YMnB [P4/nmm] by r2SCAN+rVV10 => absorption cross section per unit volume of a small sphere in water from 400 to 700 nm 20 μm²/μm³, absorption cross section per unit volume of a small sphere in water from 700 to 1350 nm 7.3 μm²/μm³
Zr2Rh2Cu2InAl [P-4m2] by r2SCAN => absorption cross section per unit volume of a small sphere in water from 400 to 700 nm 12 μm²/μm³, absorption cross section per unit volume of a small sphere in water from 700 to 1350 nm 6.8 μm²/μm³
Ca2MgZn2 [Cmmm] by r2SCAN => absorption cross section per unit volume of a small sphere in water from 400 to 700 nm 35 μm²/μm³, absorption cross section per unit volume of a small sphere in water from 700 to 1350 nm 4.5 μm²/μm³
TiVCo2 [P4/mmm] by r2SCAN => absorption cross section per unit volume of a small sphere in water from 400 to 700 nm 6.9 μm²/μm³, absorption cross section per unit volume of a small sphere in water from 700 to 1350 nm 4.5 μm²/μm³
Sr2RhPdZn [Imm2] by r2SCAN => absorption cross section per unit volume of a small sphere in water from 400 to 700 nm 21 μm²/μm³, absorption cross section per unit volume of a small sphere in water from 700 to 1350 nm 7.8 μm²/μm³
CuZr6N4 (copper zirconium nitride) [Cmcm] by r2SCAN => absorption cross section per unit volume of a small sphere in water from 400 to 700 nm 22 μm²/μm³, absorption cross section per unit volume of a small sphere in water from 700 to 1350 nm 5.1 μm²/μm³
FeCo2AuN (iron cobalt gold nitride) [P4/mmm] by r2SCAN => absorption cross section per unit volume of a small sphere in water from 400 to 700 nm 14 μm²/μm³, absorption cross section per unit volume of a small sphere in water from 700 to 1350 nm 5.9 μm²/μm³
Sc-Mg-Pt-Ga compound Sc2MgPt4Ga [P4/mmm] by r2SCAN => absorption cross section per unit volume of a small sphere in water from 400 to 700 nm 26 μm²/μm³, absorption cross section per unit volume of a small sphere in water from 700 to 1350 nm 3.0 μm²/μm³